rev-vdW-DF2 predicts that the reaction MoCp(CO)2(NO)* → MoCp(CO)(NO)* + CO* on Mo(110) precovered with 1.1 (Cp) per nm² (1.75 nm² cell) (remark: this method missed its lab check on clean surfaces' barriers; the barrier may be too high, as the path starts above the reactants' lowest state; the clean surface's value is doubtful) has a change in apparent activation energy relative to the clean surface, both measured from the gas phase of 0.11 eV.
RPBE//rev-vdW-DF2 predicts that Ru(CO)$_{2}$* → Ru(CO)* + CO* on Ru(0001) with 7.9 CO/nm² preadsorbed (1.02 nm² cell) (remark: the barrier may be too high, as the path starts above the reactants' lowest state) has a change in apparent activation energy relative to the clean surface, both measured from the gas phase of 2.50 eV.